{"formula": "Si–N bond rupture upon H₂SO₄ attack on the silicon nitride model compound Si(NH₂)₂(OH)-NHSiH₃ in aqueous media", "case": "3 further explicit waters, etchant at 1 mol/L, its parts already together, associative path", "xc": "PBE0-D3(BJ)/SMD//B3LYP-D4", "remark": "this method missed its lab check; the change with temperature is unreliable; probably overstates the barrier, as another protonated group would leave first; ωB97M-V's Si-N barriers are far below those from measured etch rates", "log₁₀(k_TST/s⁻¹) per bond (80 °C, [preassociated etchant] = 1 M)": 6.7, "log₁₀(k_TST/s⁻¹) per bond (160 °C, [preassociated etchant] = 1 M)": 7.7}
{"formula": "α-arsenic(III) selenide", "case": "Cl replacing Se, on the 4e site with 2 As neighbours at a mean 2.41 Å", "xc": "DD-RSH-CAM", "remark": "this method missed its lab check on levels", "emission FWHM at 300 K for hole capture in charge state 0 [eV]": 0.40}
{"formula": "Si–N bond-breaking step in wet etching of silicon nitride by aqueous HF₂⁻ (Si(NH₂)-NH at one corner of a Si₄(NH)₆ cage cluster, H at the others)", "case": "3 further explicit waters, etchant at 1 mol/L, an alternative to the lowest path found, associative path", "xc": "ωB97M-V/C-PCM//B3LYP-D4", "remark": "this method missed its lab check; ωB97M-V's Si-N barriers are far below those from measured etch rates", "largest free energy barrier at 25 °C measured from the reactants or any preceding minimum [kJ/mol]": 59.1}
{"formula": "Si3≡Si• dangling bond near the Al₂O₃/Si(001) interface", "case": "0.9 Å into the Si from interface 1, the upper (001) face of Si against Al2O3, total charge +1, reaction: Si-H + H in a bond of the channel → bare Si + H2", "xc": "HISS", "remark": "one path at one site in one model; an end point may not be fully relaxed; the path dips below its start; the path dips below its end; the same calculation in HSE06 missed its lab check", "EFS − EIS [eV]": 0.46}